Q: What does PBEsol give for Pb5MgSeTe5 (space group P3m1)?
A: The electron effective mass m* is 0.19 m_0.

Q: What does r²SCAN give for zinc metatitanate (space group Pnma) (constrained to the CdTiO3 lattice) (remark: doubtful)?
A: The electron effective mass m* is 1.09 m_0.

Q: What does HSE06 give for SrGe2Te3 (space group P-3m1)?
A: The electron effective mass m* is 0.21 m_0.

Q: What does HSE06 give for Y3NbO7 (space group Cmcm) (remark: doubtful)?
A: The electron effective mass m* is 1.83 m_0.

Task: estimate the OFR2 result for gallium antimonate (space group C2/m).
Answer: electron effective mass m* 0.23 m_0

Q: What does r²SCAN give for SiGe3N4O2 (space group P1) ((001) in-plane biaxial strain of +3%)?
A: The electron effective mass m* is 0.36 m_0.

Task: estimate the r²SCAN result for KAlSiO4 (space group I-4) ((001) in-plane biaxial strain of -1.5%).
Answer: electron effective mass m* 0.51 m_0

Q: What does PBEsol give for Cs3RhClF5 (space group Cm) (constrained to the Rb3RhClF5 lattice) (remark: doubtful)?
A: The electron effective mass m* is 3.36 m_0.